First-principles data

| Formula | Space group | System | Theory | Bond length r(Li–Au) at the defect centre (64-site cell, one-point Brillouin-zone sampling) [angstrom] |
|---|---|---|---|---|
| diamond cubic Si | Fd-3m | Au on Si's site next to interstitial Li, charge -1, Cs but nearly C3v symmetry | PBEsol at r2SCAN's lattice | 2.447 |